Computed values

| crystal | system | theory | remark | result |
|---|---|---|---|---|
| amorphous gallium-zinc oxide (1:5 Ga:Zn) | O atom (of those within 4 Å) whose 1s level changes most at an O vacancy (charge 0) | r2SCAN with half a core hole | such values missed their lab check; a learned potential made the glass; some sites include a lasting rearrangement of the glass | averaged shift in the mean absorption energy of the O K edge relative to the same atom without the defect, 3 sites bonded to 3 Zn 0.03 eV; averaged shift in the mean absorption energy of the O K edge relative to the same atom without the defect, 9 sites bonded to 4 Zn -0.02 eV |
| amorphous gallium-zinc oxide (1:2 Ga:Zn) | O atom (of those within 4 Å) whose 1s level changes most at an O vacancy (charge 0) | LAK with a full core hole on r2SCAN geometries | such values missed their lab check; a learned potential made the glass; some sites include a lasting rearrangement of the glass | 5-site average of the K-edge NEXAFS centroid shift for O bonded to 1 Ga and 3 Zn, with respect to the same atom in the defect-free cell -0.02 eV; averaged shift in the mean absorption energy of the O K edge relative to the same atom without the defect, 8 sites bonded to 4 Zn -0.01 eV |
| amorphous indium-zinc oxide (1:1 In:Zn) | O atom (of those within 4 Å) whose 1s level changes most at an O vacancy (charge +2) | r2SCAN with half a core hole | such values missed their lab check; a learned potential made the glass; some sites aren't minima in HSE06; some sites include a lasting rearrangement of the glass | O K-edge absorption centroid shift relative to the same atom without the defect, averaged over 32 sites -0.11 eV; shift in the centre of gravity of the O K-edge absorption with respect to the same atom in the absence of the defect, minimum across 32 sites -0.91 eV; O K-edge XAS center-of-mass shift relative to the same atom with no defect (top of the range over 32 sites) 0.44 eV; 1σ spread in the O K-edge centroid shift across 32 sites 0.28 eV; 9-site average of the K-edge NEXAFS centroid shift for O bonded to 2 In and 2 Zn, with respect to the same atom in the defect-free cell -0.13 eV; averaged shift in the mean absorption energy of the O K edge relative to the same atom without the defect, 4 sites bonded to 3 In 0.10 eV |